DFT results

When Y2Cu3AlGa [Cm] is calculated with r2SCAN meta-GGA, the average volume per atom is 18.0 A^3/atom.

When Br$_3$FrNi [P6$_3$/mmc] is calculated with HSE06 hybrid DFT, the calculated largest spacing between adjacent energy levels near the Fermi level is 3.450 eV, the calculated E$_{gap}$ (HOMO-LUMO) is 3.450 eV and the largest on-site spin moment is 1.643 μ_B.

When BaO$_8$V$_3$ [P2$_1$/m] is calculated with DFT (PBEsol), the calculated largest spacing between adjacent energy levels near the Fermi level is 1.711 eV and the calculated E$_{gap}$ (HOMO-LUMO) is 0.219 eV.

When BaPtSi$_3$(100) [I4mm] (6.6 Å film) is calculated with DFT (PBEsol), the electronic DOS in a window of about ±0.2 eV centered on the Fermi energy is 0.527 states/eV per atom.

When arsenic incorporated on the antimony sublattice (As$_{Sb}$) (site 2 of 3) in Ba$_2$PdRh$_3$Sb$_4$ [C222] (1 in 12) is calculated with PET-OMAD-S (machine-learned potential), the substitutional energy is 0.04 eV.

We ran MACE-MPA-0 (machine-learned potential) on HfO$_{12}$Sn$_3$Zn$_4$ [P-1] (remark: doubtful: the cell and its end members may not have kept one structure) and found that its excess enthalpy over a mechanical mixture of Pnma ZnHfO$_3$ and Pnma ZnSnO$_3$ is 0.033 meV per atom.

We ran DFT (PBEsol) on N$_4$Nb$_2$WZr(11-20) [P3m1] (4.5 Å film) and found that its electron work function is 3.96 eV.

When AlMn$_5$(100) [Cmmm] (3.9 Å film) is calculated with HSE06 hybrid DFT, the electronic DOS in a window of about ±0.2 eV centered on the Fermi energy is 0.402 states/eV per atom, the spin polarisation in the vicinity of the Fermi level is -28.50 % and the largest on-site spin moment is 3.830 μ_B.